Within r²SCAN, trigonal Ti6In2H (P-3m1) is found to have an electrical resistivity due to phonon scattering at 300 K in the direction of highest conductivity, calculated with r²SCAN of 112.55 micro-ohm cm, a r2SCAN electrical resistivity anisotropy ratio (max/min) of 1.11, a r2SCAN electron-phonon resistivity at 77 K in the Ziman approximation of 16.99 micro-ohm cm, a temperature coefficient of the phonon-limited resistivity at 300 K in r2SCAN of 0.372 % per K, a Drude mean free time of electrons at 300 K from the r2SCAN functional of 8.2 fs and a Drude plasma frequency calculated with r2SCAN of 2.23 eV.
Within r²SCAN, Y3Se4 (Pm-3m) is found to have an electrical resistivity due to phonon scattering at 300 K in the direction of highest conductivity, calculated with r²SCAN of 31.89 micro-ohm cm, a r2SCAN electrical resistivity anisotropy ratio (max/min) of 1, a r2SCAN electron-phonon resistivity at 77 K in the Ziman approximation of 4.76 micro-ohm cm, a temperature coefficient of the phonon-limited resistivity at 300 K in r2SCAN of 0.36 % per K, a Drude mean free time of electrons at 300 K from the r2SCAN functional of 11.6 fs and a Drude plasma frequency calculated with r2SCAN of 3.64 eV.
tetragonal MgNi2P2 (I4/mmm) was studied in r²SCAN, where its electrical resistivity due to phonon scattering at 300 K in the direction of highest conductivity, calculated with r²SCAN equals 11.60 micro-ohm cm, its r2SCAN electrical resistivity anisotropy ratio (max/min) equals 1.84, its r2SCAN electron-phonon resistivity at 77 K in the Ziman approximation equals 2.36 micro-ohm cm, its temperature coefficient of the phonon-limited resistivity at 300 K in r2SCAN equals 0.379 % per K, its Drude mean free time of electrons at 300 K from the r2SCAN functional equals 11.4 fs and its Drude plasma frequency calculated with r2SCAN equals 5.07 eV.
Within r²SCAN, orthorhombic LuScMg3Cd3 (Pmm2) is found to have an electrical resistivity due to phonon scattering at 300 K in the direction of highest conductivity, calculated with r²SCAN of 11.10 micro-ohm cm, a r2SCAN electrical resistivity anisotropy ratio (max/min) of 1.15, a r2SCAN electron-phonon resistivity at 77 K in the Ziman approximation of 2.20 micro-ohm cm, a temperature coefficient of the phonon-limited resistivity at 300 K in r2SCAN of 0.354 % per K, a τ_Drude(300 K) of 18.9 fs and a Drude plasma frequency calculated with r2SCAN of 4.65 eV.